Computed values

| crystal | system | functional | shortest S–Cu interatomic distance [Å] | Bader charge of the S solute [e] | GB expansion along the plane normal, referenced to the clean GB [Å] |
|---|---|---|---|---|---|
| fcc Cu Σ13 (431)[-111] symmetric tilt GB with S at the boundary | substitutional at Cu site, 1.02 solute atoms/nm² | DFT (r2SCAN) | 2.25 | -0.79 | 0.02 |